Calculated properties

non-crystalline InGaZnO$_{4}$, O atom (bonded to 1 In, 1 Ga and 2 Zn; 3.57 Å from the defect) at interstitial H (charge -1; as H on metal; nearest metals Zn at 1.7 Å, Zn at 1.7 Å, Ga at 2.8 Å, Zn at 3.4 Å and Ga at 3.5 Å) by LAK on r2SCAN geometries (remark: such values missed their lab check; a learned potential made the glass; usually not the lowest form at this charge; includes a lasting rearrangement of the glass) -> quadrupole coupling C_Q of ¹⁷O 2.83 MHz
amorphous indium zinc oxide with an atomic In:Zn ratio of 5:1, O atom (bonded to 3 In and 1 Zn; 2.79 Å from the defect) at an O vacancy holding two H (charge 0; as two H on metals; the missing O was bonded to 3 In; nearest metals In at 2.0 Å, In at 2.1 Å, In at 2.3 Å, In at 2.8 Å and In at 3.3 Å) by HSE06 on r2SCAN geometries (remark: such values missed their lab check; a learned potential made the glass; the sign means little, as η is near 1) -> quadrupole coupling C_Q of ¹⁷O -1.95 MHz
a-InGaZnO (In:Ga:Zn = 2:2:1), O atom (of a hydroxyl; neighbours Ga at 1.92 Å (which has 5 O), Zn at 2.00 Å (4 O); H at 0.995 Å; 1.0 Å from the defect) at interstitial H (charge +1; as a hydroxyl; nearest metals Ga at 2.3 Å, Zn at 2.5 Å, Zn at 2.9 Å, In at 3.0 Å and In at 3.1 Å) by r2SCAN (remark: such values missed their lab check; a learned potential made the glass) -> quadrupole coupling C_Q of ¹⁷O 5.87 MHz, field-gradient asymmetry η 0.40
amorphous In-Ga-Zn oxide (In:Ga:Zn = 3:1:2), O atom (bonded to 2 In and 2 Zn; 3.76 Å from the defect) at an O vacancy holding one H (charge -1; as H on metal; the missing O was bonded to 3 In; nearest metals In at 1.5 Å, In at 2.2 Å, Ga at 2.5 Å, In at 2.7 Å and In at 3.5 Å) by LAK on r2SCAN geometries (remark: such values missed their lab check; a learned potential made the glass; it may ionize in a larger cell; metals trap two of the electrons, and in HSE06 such forms are almost never as stable as charge +1; includes a lasting rearrangement of the glass) -> quadrupole coupling C_Q of ¹⁷O -2.28 MHz
a-InGaZnO (In:Ga:Zn = 2:1:1), O atom (bonded to 1 In, 1 Ga and 1 Zn; 2.82 Å from the defect) at interstitial H (charge +1; as a hydroxyl; nearest metals Zn at 2.2 Å, Ga at 2.4 Å, Zn at 2.4 Å, In at 2.6 Å and In at 2.8 Å) by HSE06 on r2SCAN geometries (remark: such values missed their lab check; a learned potential made the glass) -> quadrupole coupling C_Q of ¹⁷O 4.83 MHz
a-InGaZnO (In:Ga:Zn = 3:1:1), O atom (bonded to 3 In and 1 Ga; 3.24 Å from the defect) at interstitial H (charge -1; as a hydroxyl; nearest metals In at 2.4 Å, In at 2.5 Å, In at 2.9 Å, Ga at 2.9 Å and Ga at 3.3 Å) by LAK on r2SCAN geometries (remark: such values missed their lab check; a learned potential made the glass; metals trap two of the electrons, and in HSE06 such forms are almost never as stable as charge +1) -> quadrupole coupling C_Q of ¹⁷O 2.74 MHz
a-InGaZnO (In:Ga:Zn = 1:3:6), O atom (bonded to 1 Ga and 3 Zn; 3.15 Å from the defect) at interstitial H (charge -1; as a hydroxyl; nearest metals Zn at 2.5 Å, Zn at 2.5 Å, Zn at 2.6 Å, Zn at 2.8 Å and Zn at 3.0 Å) by LAK on r2SCAN geometries (remark: such values missed their lab check; a learned potential made the glass; it may ionize in a larger cell; metals trap two of the electrons, and in HSE06 such forms are almost never as stable as charge +1; the sign means little, as η is near 1) -> quadrupole coupling C_Q of ¹⁷O 2.57 MHz
amorphous In-Ga-Zn oxide (In:Ga:Zn = 4:2:3), O atom (bonded to 3 In and 1 Ga at 1.83 to 2.58 Å), defect-free, quenched sample 3 by r2SCAN with semicore states (remark: such values missed their lab check; a learned potential made the glass) -> quadrupole coupling C_Q of ¹⁷O 3.19 MHz
a-InGaZnO (In:Ga:Zn = 10:1:1), O atom (bonded to 3 In at 2.05 to 2.09 Å), melt-quench model no. 2, without defects by r2SCAN (remark: such values missed their lab check; a learned potential made the glass) -> quadrupole coupling C_Q of ¹⁷O 4.99 MHz, field-gradient asymmetry η 0.64
amorphous gallium zinc oxide with an atomic Ga:Zn ratio of 5:1, O atom (bonded to 2 Ga and 1 Zn at 1.79 to 1.93 Å), melt-quench model no. 1, without defects by r2SCAN (remark: such values missed their lab check; a learned potential made the glass) -> quadrupole coupling C_Q of ¹⁷O 4.52 MHz, field-gradient asymmetry η 0.47
a-InGaZnO (In:Ga:Zn = 4:1:1), O atom (bonded to 3 In and 1 Zn; 3.67 Å from the defect) at interstitial H (charge +1; as a hydroxyl; nearest metals In at 2.7 Å, In at 2.8 Å, In at 2.9 Å, In at 3.0 Å and In at 3.1 Å) by HSE06 on r2SCAN geometries (remark: such values missed their lab check; a learned potential made the glass; includes a lasting rearrangement of the glass) -> quadrupole coupling C_Q of ¹⁷O -1.94 MHz
a-InGaZnO (In:Ga:Zn = 1:3:2), O atom (bonded to 3 In and 1 Ga; 3.87 Å from the defect) at an O vacancy (charge +2; the missing O was bonded to 1 In and 3 Ga; nearest metals Ga at 2.2 Å, In at 2.3 Å, Ga at 2.5 Å, Ga at 2.6 Å and Ga at 3.0 Å) by HSE06 on r2SCAN geometries (remark: such values missed their lab check; a learned potential made the glass) -> quadrupole coupling C_Q of ¹⁷O -3.38 MHz
a-InGaZnO (In:Ga:Zn = 1:1:4), O atom (bonded to 1 In, 1 Ga and 2 Zn; 3.00 Å from the defect) at an O vacancy (charge +2; the missing O was bonded to 1 In and 3 Zn; nearest metals In at 1.6 Å, Zn at 2.5 Å, Zn at 2.5 Å, Zn at 2.7 Å and Ga at 3.0 Å) by HSE06 on r2SCAN geometries (remark: such values missed their lab check; a learned potential made the glass) -> quadrupole coupling C_Q of ¹⁷O -2.95 MHz
amorphous In-Zn oxide (In:Zn = 1:2), O atom (bonded to 4 Zn; 3.03 Å from the defect) at an O vacancy (charge +2; the missing O was bonded to 1 In and 3 Zn; nearest metals In at 2.3 Å, Zn at 2.4 Å, Zn at 2.5 Å, Zn at 2.7 Å and Zn at 3.3 Å) by HSE06 on r2SCAN geometries (remark: such values missed their lab check; a learned potential made the glass) -> quadrupole coupling C_Q of ¹⁷O 2.52 MHz
amorphous Ga2O3, O atom (bonded to 3 Ga; 2.16 Å from the defect) at an O vacancy holding one H (charge +1; as H on metal; the missing O was bonded to 3 Ga; nearest metals Ga at 1.8 Å, Ga at 2.0 Å, Ga at 2.3 Å, Ga at 3.1 Å and Ga at 3.2 Å) by LAK on r2SCAN geometries (remark: such values missed their lab check; a learned potential made the glass) -> quadrupole coupling C_Q of ¹⁷O 4.93 MHz
amorphous indium gallium oxide with an atomic In:Ga ratio of 1:2, O atom (bonded to 1 In and 2 Ga at 1.85 to 2.07 Å) (the higher in coupling of 2 such), melt-quench model no. 1, without defects by HSE06 on r2SCAN geometries (remark: such values missed their lab check; a learned potential made the glass) -> quadrupole coupling C_Q of ¹⁷O 6.74 MHz
a-InGaZnO (In:Ga:Zn = 5:1:3), O atom (bonded to 3 In and 1 Zn at 2.00 to 2.31 Å), melt-quench model no. 2, without defects by LAK on r2SCAN geometries (remark: such values missed their lab check; a learned potential made the glass) -> quadrupole coupling C_Q of ¹⁷O -1.90 MHz
amorphous In-Zn oxide (In:Zn = 1:5), O atom (bonded to 4 Zn at 1.93 to 2.00 Å) (the lower in coupling of 2 such), defect-free, quenched sample 1 by r2SCAN (remark: such values missed their lab check; a learned potential made the glass) -> quadrupole coupling C_Q of ¹⁷O -2.30 MHz, field-gradient asymmetry η 0.67
amorphous indium gallium oxide with an atomic In:Ga ratio of 2:1, O atom (bonded to 2 In and 1 Ga; 2.49 Å from the defect) at interstitial H (charge +1; as a hydroxyl; nearest metals Ga at 2.4 Å, In at 2.7 Å, Ga at 2.8 Å, Ga at 3.0 Å and In at 3.2 Å) by HSE06 on r2SCAN geometries (remark: such values missed their lab check; a learned potential made the glass) -> quadrupole coupling C_Q of ¹⁷O 6.26 MHz
amorphous gallium zinc oxide with an atomic Ga:Zn ratio of 1:1, O atom (bonded to 1 Ga and 3 Zn; to 4 Zn without the defect; 2.68 Å from the defect) at an O vacancy holding one H (charge -1; as H on metal; the missing O was bonded to 1 Ga and 3 Zn; nearest metals Ga at 1.5 Å, Zn at 1.7 Å, Zn at 1.8 Å, Zn at 2.0 Å and Ga at 3.3 Å) by HSE06 on r2SCAN geometries (remark: such values missed their lab check; a learned potential made the glass; metals trap two of the electrons, and in HSE06 such forms are almost never as stable as charge +1) -> quadrupole coupling C_Q of ¹⁷O 1.75 MHz
a-InGaZnO (In:Ga:Zn = 1:2:1), O atom (neighbours Ga at 1.86 Å (which has 5 O), Zn at 1.88 Å (4 O), In at 2.20 Å (5 O); 3.08 Å from the defect) at an O vacancy (charge 0; the missing O was bonded to 3 In; nearest metals In at 1.8 Å, In at 2.0 Å, In at 2.6 Å, Ga at 3.4 Å and Ga at 4.0 Å) by LAK on r2SCAN geometries (remark: such values missed their lab check; a learned potential made the glass; includes a lasting rearrangement of the glass) -> quadrupole coupling C_Q of ¹⁷O 3.45 MHz, field-gradient asymmetry η 0.89